crystal  symmetry  system  functional  remark  result
GaSi2GeC3N  #6  -  PET-OMAD-S (machine-learned potential)  -  modulus of rigidity (Hill average) 148.1 GPa; Young's modulus E in the Hill approximation 355.5 GPa; Γ-point frequency of the computational cell's topmost phonon branch 819.8 cm⁻¹; mixing energy relative to GaSi3C3N and GaGe3C3N in the Pm structure -9.140 meV atom⁻¹; Poisson's ratio (Hill) 0.200; empirical Vickers hardness estimate 22.36 GPa
HfNbSn  #139  (100) surface plane, t_film = 6.0 Å  HSE06  -  theoretical Eg 0.0 eV
orthorhombic Cu2GeSe3  Imm2  Bi substituting for Se (next to 3 Cu and 1 Ge), 1 in 15  r2SCAN+D3(BJ)-ATM  -  D(E) averaged from about 0.4 eV below to about 0.4 eV above EF 0.236 states/eV per atom
Mg2AuAg  -  (110) film, about 9 Å thick, with Cu for the outermost Ag  r²SCAN  doubtful  vacuum work function 3.9 eV
Mn2Cl2BrI  #8  -  r²SCAN  -  max. atomic spin moment ms 4.579 μ_B
Ag2Te2Se  #12  -  PBEsol  -  lowest zone-center optical phonon frequency (negative if imaginary) 45.59 cm⁻¹
BaSrGe2  #26  -  vdW-DF2  -  D(E) averaged from about 0.4 eV below to about 0.4 eV above EF 0.454 states/eV per atom
Bi2Al4O9  #55  Ru-on-Bi substitution, 1 in every 4 substituted  r2SCAN+rVV10  -  theoretical widest band gap in the vicinity of the Fermi level 0.693 eV; theoretical HOMO-LUMO energy gap ΔEHL 0.693 eV
ScAl2  P6/mmm  (11-20) surface, 8.9 Å film  r²SCAN  -  vacuum work function 4.2 eV
Rb2OsO4  #121  (101) surface plane, t_film = 10.2 Å  HSE06  -  VBM depth below vacuum 5.0 eV
TaNb12Sb3  #47  -  N12  doubtful: the average over energy may be far from the value at the Fermi level itself, and can even change the other way  D(E) averaged from about 0.4 eV below to about 0.4 eV above EF 0.792 states/eV per atom
SrIr2Si2  I4/mmm  (100) surface, 4.1 Å film  BLYP  doubtful: it includes the strain energy of another functional's geometry  γ_surf 1.2 J/m²